Task: estimate the r²SCAN result for rhombohedral Bi3AsSe3(0001) surface in R3m.
Answer: E_surf 0.08 J/m²

Task: estimate the r2SCAN+rVV10 result for orthorhombic Ag2CaTe2(101) surface in Pnma.
Answer: E_surf 0.49 J/m²

Q: What does r2SCAN+rVV10 give for monoclinic Ag8Cd3Ge4TaTe12Se4(001) surface in Cm?
A: The E_surf is 0.31 J/m².

Task: estimate the r2SCAN+rVV10 result for tetragonal TlAu2Sc2(110) surface in P4/mbm.
Answer: E_surf 1.49 J/m²

Q: What does r²SCAN give for tetragonal Zn4Rh3Ni(001) surface in P4/mmm (NM calculation)?
A: The E_surf is 2.02 J/m².

Task: estimate the r2SCAN+rVV10 result for anti-CdCl2-type Y2C(10-14) surface.
Answer: E_surf 1.09 J/m²

Q: What does r2SCAN+rVV10 give for monoclinic RhFeSb6(010) surface in C2/m?
A: The E_surf is 1.00 J/m².

Q: What does r²SCAN give for ferroelectric NbLiO3(11-23) surface in R3c?
A: The E_surf is 1.19 J/m².

Task: estimate the r²SCAN result for the (001) surface of MnFeB2 in Amm2.
Answer: E_surf 2.55 J/m²

Task: estimate the r²SCAN result for cubic GaSc3C(310) surface in Pm-3m.
Answer: E_surf 1.91 J/m²

Task: estimate the r2SCAN+rVV10 result for orthorhombic Ca3As4(010) surface in Fdd2.
Answer: E_surf 0.73 J/m²

Q: What does r²SCAN give for monoclinic CuNa2F4(10-2) surface in P21/c?
A: The E_surf is 0.31 J/m².

Task: estimate the r²SCAN result for rhombohedral Co4LiO8(0001) surface in R-3m.
Answer: E_surf 0.27 J/m²

Task: estimate the r²SCAN result for monoclinic NbTi2O5(001) surface in C2/m.
Answer: E_surf 1.01 J/m²

Q: What does r²SCAN give for orthorhombic ScZnAg2F7(100) surface in Imm2?
A: The E_surf is 0.68 J/m².

Task: estimate the r²SCAN result for orthorhombic Mn3W3B4(131) surface in Amm2.
Answer: E_surf 3.17 J/m²

Q: What does r²SCAN give for monoclinic GaCa2SbO6(11-3) surface in P21/c?
A: The E_surf is 1.43 J/m².

Task: estimate the PBEsol result for hexagonal ZrN(20-21) surface in P63/mmc.
Answer: E_surf 2.27 J/m²

Q: What does r²SCAN give for 3C-IrSrO3(011) surface?
A: The E_surf is 1.19 J/m².

Task: estimate the r²SCAN result for tetragonal AgNiSc2(102) surface in P4/mmm (NM calculation).
Answer: E_surf 1.22 J/m²

Task: estimate the r²SCAN result for tetragonal Ga2Sc2Y2O(001) surface in I4/mmm.
Answer: E_surf 0.87 J/m²

Q: What does r²SCAN give for the (111) surface of MgCu4In in F-43m?
A: The E_surf is 1.37 J/m².

Task: estimate the r2SCAN+rVV10 result for the (121) surface of Ag2BeSiS4 in I-4.
Answer: E_surf 0.69 J/m²

Q: What does r2SCAN+rVV10 give for body-centered cubic Ba(321) surface?
A: The E_surf is 0.46 J/m².